DFT results

At the GGA-PBEsol level, Cd₄TeSe₃ (P-43m, #215) shows a density of 5.694 g/cm³, a mean distance to the nearest neighbour of 2.667 Å, a lattice constant a of 6.192 Å, a mean distance from Te to its 4 nearest neighbours of 2.773 Å and a mean distance from Se to its 4 nearest neighbours of 2.652 Å.

At the GGA-PBE level, Mg₈As₄Br₃Cl (R-3m, #166) shows a density of 3.467 g/cm³, a mean distance to the nearest neighbour of 2.751 Å, a lattice constant a of 8.077 Å, a lattice constant c of 19.56 Å, a mean distance from Br to its 6 nearest neighbours of 3.085 Å and a mean distance from Cl to its 6 nearest neighbours of 3.074 Å.

At the GGA-PBE level, Mg2ZnCdSn4O12 (Pm) shows a density of 6.306 g/cm³, a mean distance to the nearest neighbour of 2.067 Å, a lattice constant a of 5.402 Å, a lattice constant b of 7.928 Å, a lattice constant c of 5.493 Å and a β of the conventional cell of 90.61 °.

At the r²SCAN level, BaSrZrTiO₆ (Pmmm, #47) shows a density of 5.672 g/cm³, a mean distance to the nearest neighbour of 2.169 Å, a lattice constant a of 4.090 Å, a lattice constant b of 5.735 Å, a lattice constant c of 5.741 Å and a mean distance from Ba to its 12 nearest neighbours of 2.889 Å.

According to GGA-PBE, GaScO3 (C2/m) has a density of 4.433 g/cm³, a mean distance to the nearest neighbour of 1.909 Å, a lattice constant a of 12.97 Å, a lattice constant b of 3.198 Å, a lattice constant c of 6.013 Å and a β of the conventional cell of 102.4 °.

At the GGA-PBEsol level, ScAlN₂ (C2/m, #12) shows a density of 4.225 g/cm³, a mean distance to the nearest neighbour of 2.093 Å, a lattice constant a of 10.03 Å, a lattice constant b of 3.022 Å, a lattice constant c of 5.259 Å and a β of the conventional cell of 99.47 °.

According to GGA-PBE, SrCaZrTiO₆ (I-4, #82) has a density of 4.705 g/cm³, a mean distance to the nearest neighbour of 2.102 Å, a lattice constant a of 5.614 Å, a lattice constant c of 8.126 Å, a mean distance from Sr to its 12 nearest neighbours of 2.848 Å and a mean distance from Ca to its 12 nearest neighbours of 2.838 Å.

According to GGA-PBE, Sn₂Si₆Ge₅C₃ (C2, #5) has a density of 4.477 g/cm³, a mean distance to the nearest neighbour of 2.151 Å, a lattice constant a of 10.53 Å, a lattice constant b of 10.76 Å, a lattice constant c of 7.257 Å and a β of the conventional cell of 133.5 °.

According to GGA-PBEsol, Mg₂SiGeN₄ (Pc, #7) has a density of 3.806 g/cm³, a mean distance to the nearest neighbour of 1.843 Å, a lattice constant a of 5.086 Å, a lattice constant b of 5.387 Å, a lattice constant c of 8.275 Å and a β of the conventional cell of 127.8 °.

According to GGA-PBE, SnGeO₄ (Pmn2₁, #31) has a density of 6.345 g/cm³, a mean distance to the nearest neighbour of 1.962 Å, a lattice constant a of 3.090 Å, a lattice constant b of 9.337 Å, a lattice constant c of 4.633 Å and a mean distance from Ge to its 6 nearest neighbours of 1.948 Å.

According to GGA-PBEsol, Na₄ScNbN₄ (P2/m, #10) has a density of 2.970 g/cm³, a mean distance to the nearest neighbour of 2.221 Å, a lattice constant a of 5.606 Å, a lattice constant b of 3.222 Å, a lattice constant c of 8.847 Å and a β of the conventional cell of 90.15 °.

According to r²SCAN, Nb₂O₅ (Cm, #8) has a density of 4.915 g/cm³, a mean distance to the nearest neighbour of 1.916 Å, a lattice constant a of 12.69 Å, a lattice constant b of 7.002 Å, a lattice constant c of 7.159 Å and a β of the conventional cell of 122.1 °. Measurements on Nb2O5 (phase not stated) find a density of 4.6 g/cm³ (given as specific gravity).

At the r²SCAN+D3(BJ) level, Nb₂W₂S₅Te₃ (Pm, #6) shows a density of 6.941 g/cm³, a mean distance to the nearest neighbour of 2.506 Å, a lattice constant a of 5.801 Å, a lattice constant b of 3.320 Å, a lattice constant c of 13.64 Å and a β of the conventional cell of 92.75 °.

According to GGA-PBEsol, LiAg₃ (Pm-3m, #221) has a density of 8.584 g/cm³, a mean distance to the nearest neighbour of 2.828 Å, a lattice constant a of 3.999 Å, a mean distance from Li to its 12 nearest neighbours of 2.828 Å and a mean distance from Ag to its 12 nearest neighbours of 2.828 Å.

According to GGA-PBE, Pb₃MgNb₂O₉ (P-3m1, #164) has a density of 7.992 g/cm³, a mean distance to the nearest neighbour of 2.132 Å, a lattice constant a of 5.751 Å, a lattice constant c of 7.078 Å and a mean distance from Pb to its 12 nearest neighbours of 2.883 Å. As measured, Pb3MgNb2O9 (Pm-3m) has a density of 8.02 g/cm³.

According to GGA-PBE, SnGeSi2O8 (P1) has a density of 2.982 g/cm³, a mean distance to the nearest neighbour of 1.711 Å, a lattice constant a of 5.200 Å, a lattice constant b of 5.244 Å, a lattice constant c of 8.799 Å and a mean distance from Sn to its 4 nearest neighbours of 1.958 Å.

At the GGA-PBE level, HfZrTi₂O₈ (P-4m2, #115) shows a density of 6.335 g/cm³, a mean distance to the nearest neighbour of 1.988 Å, a lattice constant a of 3.509 Å, a lattice constant c of 10.51 Å, a mean distance from Zr to its 4 nearest neighbours of 2.019 Å and a mean distance from Ti to its 4 nearest neighbours of 1.962 Å.

At the GGA-PBEsol level, W₂MoS₉ (Cmmm, #65) shows a density of 3.818 g/cm³, a mean distance to the nearest neighbour of 2.319 Å, a lattice constant a of 9.037 Å, a lattice constant b of 15.65 Å, a lattice constant c of 4.626 Å and a mean distance from S to its 2 nearest neighbours of 2.323 Å.

According to GGA-PBEsol, ilmenite-type CdSnO₃ has a density of 7.097 g/cm³, a mean distance to the nearest neighbour of 2.095 Å, a lattice constant a of 5.493 Å, a lattice constant c of 14.99 Å and a mean distance from Sn to its 6 nearest neighbours of 2.092 Å. Experimentally, it has a = 5.454, c = 14.968 Å (ilmenite). Experimentally, CdSnO3 (perovskite type, Pnma) has a density of 7.615 g/cm³ (X-ray cell volume).

At the GGA-PBEsol level, AgAu₁₁In₂Sn₂ (I4/mmm, #139) shows a density of 15.65 g/cm³, a mean distance to the nearest neighbour of 2.930 Å, a lattice constant a of 5.932 Å, a lattice constant c of 16.53 Å, a mean distance from Ag to its 12 nearest neighbours of 2.934 Å and a mean distance from Au to its 12 nearest neighbours of 2.953 Å.

According to PBE+D3(BJ), AlGa₃C₂O₂ (Pm, #6) has a density of 4.933 g/cm³, a mean distance to the nearest neighbour of 1.927 Å, a lattice constant a of 5.601 Å, a lattice constant b of 3.263 Å, a lattice constant c of 5.736 Å and a β of the conventional cell of 110.3 °.

At the PBE+D3(BJ) level, Ta₂Mo₂S₅Se₃ (Pm, #6) shows a density of 6.917 g/cm³, a mean distance to the nearest neighbour of 2.454 Å, a lattice constant a of 5.676 Å, a lattice constant b of 3.281 Å, a lattice constant c of 12.26 Å and a β of the conventional cell of 90.73 °.

According to PBE+D3(BJ), HfZrP₂I₂ (Pm, #6) has a density of 6.175 g/cm³, a mean distance to the nearest neighbour of 2.680 Å, a mean distance from Zr to its 3 nearest neighbours of 2.528 Å and a mean distance from Hf to its 3 nearest neighbours of 2.516 Å.

According to GGA-PBEsol, HfTiO₄ (I4₁/a, #88) has a density of 7.705 g/cm³, a mean distance to the nearest neighbour of 1.893 Å, a lattice constant a of 4.924 Å and a mean distance from Ti to its 4 nearest neighbours of 1.847 Å. In the lab, HfTiO4 (Pbcn) shows a density of 7.21 g/cm³.